Formula	Symmetry	Method	Remark	Computed band gap [eV]
ordered WS0.5Se1.5	P3m1	GW (G0W0@PBE)	doubtful	1.25